We ran PET-MAD-S 1.6 (machine-learned potential) on HfTiZr2Nb2N6 (Amm2) (remark: doubtful: the cell and its end members may not have kept one structure) and found that its formation energy referenced to the I4mm phases of HfZrNbN3 and TiZrNbN3 is 5.874 meV per atom.